First-principles data

## amorphous SiO2 with 4.1 Si-CH3 per nm², etch step (*O)2Si(CH3)2 + HF(g) + HF(g) → (*O)2SiF(CH3) + CH4(g) + HF(g) (HF replacing CH3, with a second HF as the proton's relay), at the Si that starts bonded to O at 1.64, O at 1.65, C at 1.84 and C at 1.85 Å, whose 1.85 Å bond breaks, 1.45 nm² cell
r2SCAN+rVV10 results
remark: one patch of a glass that a learned potential made; one site of one small amorphous model
lower limit on the imaginary-mode frequency ν_i at the saddle point: 700 1/cm